- Au3Cu (10-10) surface (P6_3/mmc), 9.7 Å film: DFT (PBEsol) (remark: doubtful) work function 5.20 eV
- BaAu2InSn (1 0 0) surface (I-4m2), 6.9 Å film: DFT (PBEsol) work function 3.69 eV